PdF2 (P21/c) / r²SCAN+rVV10 / net spin moment: 0.00 μB/atom
C27H27NO4 (P1) / r²SCAN+rVV10 / electron band mass: 6.40 m_e